Compound & Case & Theory & Remark & Result \\
\hline
non-crystalline Al$_{2}$O$_{3}$ with 7.2 surface OH groups per square nanometer & reaction [C2H3O2]* + MoF6 → F* + [C2H3O2]MoF5* at a full inhibitor layer of acetic acid (bound by AcOH + OH* → C2H3O2* + H2O; 5.4 per nm²), A = 1.11 nm², P = 10 Pa & transition-state theory on rev-vdW-DF2//r²SCAN+rVV10 & not checked against measurements; from a constrained structure, not a true saddle; one patch of a glass that a learned potential made; other bonds change too; the constraint may raise the top; the product can fall back, so it assumes a further step that takes 1 s; the reference layer relaxed to a lower form; the slab has a lower form; with estimated vibrations & log10 of the net rate per site in s⁻¹, ignoring competing reactions (250 °C) -28.1; log10 of the net rate per site in s⁻¹, ignoring competing reactions (400 °C) -24.9; log10 of the net rate per site in s⁻¹, ignoring competing reactions (550 °C) -22.9 \\
clean (110) surface of tungsten & bis(cyclopentadienyl)dimethylhafnium adsorbed on a full inhibitor layer of aniline (bound by aniline → C6H6N* + ½ H2; 2.7 per nm²), less one molecule per cell,, 1.48 nm² surface unit cell & r²SCAN+rVV10 & - & shortest distance from the molecule's C to an inhibitor's H 2.26 Å; height of the precursor's Hf above the undisturbed layer's top heavy atom 2.9 Å; net Bader charge of the adsorbed molecule -0.07 e \\
bare TiN(100) slab & reaction CCTBA → Co2(CO)6* + C6H10* (CCTBA = dicobalt hexacarbonyl tert-butylacetylene) at a full inhibitor layer of butanethiol (bound by BuSH → C4H9S* + ½ H2; 5.6 per nm²), less one molecule per cell,, 1.78 nm² surface unit cell & r²SCAN+rVV10 & not checked against measurements; a surface atom is drawn up, over an unknown barrier; from a constrained structure, not a true saddle; the inhibitors move aside, over an unknown barrier; the reference layer relaxed to a lower form & transition-state energy (relative to the separated reactants) 6.45 eV \\
bare Ru(0001) & dicarbonyl(cyclopentadienyl)cobalt adsorbed on a full inhibitor layer of acetic acid (bound by AcOH → C2H3O2* + ½ H2; 7.6 per nm²), less one molecule per cell,, 1.57 nm² cell & r²SCAN+rVV10 & not checked against measurements & molecular adsorption energy (negative if bound) -0.52 eV \\
non-crystalline HfO$_{2}$ with 6.7 surface OH groups per square nanometer & reaction O-[C4H12NSi]* + Hf(OiPr)4 → O-Hf(OiPr)3* + [C4H12NSi]OiPr (Hf(OiPr)4 = tetraisopropoxohafnium) at a full inhibitor layer of bis(dimethylamino)dimethylsilane (bound by SiMe2(NMe2)2 + H* → SiC4H12N* + C2H7N; 1.7 per nm²), 1.19 nm² surface unit cell & HSE06-D3(BJ)//r²SCAN+rVV10 & not checked against measurements; crowded by its periodic images; one patch of a glass that a learned potential made & activation barrier (from the adsorbed state) 2.21 eV \\
α-cristobalite SiO2(101) with 4.9 Cl per nm² & reaction Cl* + Hf(MeCp)2Me(OMe) → Me* + Hf(MeCp)2Cl(OMe) (Hf(MeCp)2Me(OMe) = methoxo(methyl)bis(methylcyclopentadienyl)hafnium), 1.63 nm² cell, gas at 10 Pa & transition-state theory on ωB97M-V//r²SCAN+rVV10 & r2SCAN+rVV10 missed its lab check on sticking probabilities; a higher saddle may lie on the way; with estimated vibrations & log10 of the rate constant of the reaction from the adsorbed state in s⁻¹ (250 °C) -2.0 \\
amorphous MoO$_{3}$ with 4.1 × 10¹⁴ OH/cm² (model of Mo native oxide) & MoO2Cl2 adsorbed on a full inhibitor layer of ethanol (bound by EtOH + OH* → C2H5O* + H2O; 3.4 per nm²), 1.46 nm² surface unit cell & rev-vdW-DF2//r²SCAN+rVV10 & not checked against measurements; one patch of a glass that a learned potential made & molecular adsorption energy (negative if bound) -0.64 eV \\
bare Cu(100) & tricarbonyl(trimethylenemethane)ruthenium adsorbed on a full inhibitor layer of aniline (bound by aniline → C6H6N* + ½ H2; 3.9 per nm²), less one molecule per cell,, 1.01 nm² cell, gas at 10 Pa & transition-state theory on rev-vdW-DF2//r²SCAN+rVV10 & not checked against measurements; with estimated vibrations & log10 of the equilibrium fractional coverage by the intact molecule, ignoring reactions (250 °C) -8.9 \\
Si(100)-(2×1), with one OH and one H on each dimer, and every OH on the same side of the row & reaction O-H* + Ru(tmm)(CO)3 → O-Ru(CO)3(tmm·H)* (Ru(tmm)(CO)3 = tricarbonyl(trimethylenemethane)ruthenium) at a full inhibitor layer of (dimethylamino)trimethylsilane (bound by SiMe3(NMe2) + H* → SiC3H9* + C2H7N; 3.4 per nm²), less one molecule per cell,, 1.18 nm² cell, gas at 10 Pa & transition-state theory on rev-vdW-DF2//r²SCAN+rVV10 & not checked against measurements; with estimated vibrations & log10 of the rate constant of the reaction from the adsorbed state in s⁻¹ (250 °C) -2.9 \\
clean (0001) surface of cobalt & reaction Hf(NEtMe)4 → C12H31HfN4* + H* (by C-H scission; Hf(NEtMe)4 = tetrakis(ethylmethylamido)hafnium), 1.47 nm² surface unit cell & r²SCAN+rVV10 & - & C-H distance at the transition state (a bond that the reaction breaks) 1.56 Å; lower bound on the transition state's imaginary frequency 943 cm-1; zero-point correction to the transition-state energy (relative to the separated reactants) -0.14 eV \\